First-principles data

Q: What does r²SCAN+rVV10 give for cristobalite-like GeSe2 (I-42d, #122)?
A: The V/N is 27 Å³/atom.

Task: estimate the DFT (r2SCAN) result for ordered NaIn0.5Al0.5Te2 (I-4, #82).
Answer: V/N 36 Å³/atom